DFT results

At the r²SCAN+rVV10 level, monoclinic Sn3S4 in #12 shows a B_0 of 40 GPa. According to DFT-r2SCAN, triclinic ferrous molybdate in #2 has a net spin moment of 0.67 μB/atom.